Zn3Se2Te (Cc) / r2SCAN meta-GGA / average electron effective mass: 0.12 m0
Ga2AlAs3 (No. 5) / vdW-DF3-opt2 / average electron effective mass: 0.05 m0
Cd3Zn2TeSe4 (No. 8) / DFT (PBEsol) / average electron effective mass: 0.06 m0
ordered GaSe0.5S0.5 (No. 44) / vdW-DF2 / average electron effective mass: 0.16 m0
InGaSe3 (No. 11) / rVV10 (remark: doubtful: the gap is so narrow that the bands may be inverted) / average electron effective mass: 0.10 m0
TeAsCl (No. 156), ultrathin sheet, 1L / LDA+SOC / average electron effective mass: 0.15 m0
MgAg2I4 (No. 121) / DFT (PBEsol) / average electron effective mass: 0.23 m0
Cs3RbOBr2 (No. 71) / DFT (PBEsol) / average electron effective mass: 0.37 m0